Calculated properties

formula & symmetry & case & functional & result \\
\hline
Ti4GaSiC2 & P-6m2 & - & PBEsol & elastic modulus C$_{33}$ 309.8 GPa; elastic modulus C$_{44}$ 132.6 GPa; Hill-averaged Poisson ratio 0.198; longitudinal sound velocity v$_l$ (polycrystalline) 8.086 km/s; S-wave velocity of the polycrystalline material 4.960 km/s; Debye temperature from elastic constants 694.0 K \\
Na$_2$MoBr$_6$ (sodium molybdenum bromide) & R$\bar{3}$, rhombohedral & -4.5% uniaxial strain along [11-20] & PBEsol+SOC & N(E) within ~0.2 eV of E$_F$ 0.584 states/eV per atom; highest spin magnetic moment among all atomic sites 1.685 Bohr magnetons; maximum on-site orbital magnetic moment (absolute value) 0.151 Bohr magnetons \\
Y-Sc-Ag compound YScAg$_4$ & Cmmm, orthorhombic & - & PBEsol & resistivity ρ at 300 K 11.9 μΩ cm \\
Ba3Mg2Cu2Bi4 & P-3m1 & - & HSE06 & volume per atom 32.4 Å^3/atom \\